MACE-MPA-0 (machine-learned potential) run on PdNi2B in Cmcm (remark: without LO-TO splitting) finished: highest phonon wavenumber at q = 0 (without LO–TO splitting) = 516 cm⁻¹
r²SCAN run on monoclinic InTaO4, (010) plane strained biaxially by +2% finished: photon energy at which the absorption coefficient reaches 10 μm⁻¹ = 4.547 eV, R(589 nm) = 14.14 %, refractive index at 589 nm = 2.205, k at 589 nm = 0.000, refractive index at 193 nm = 2.128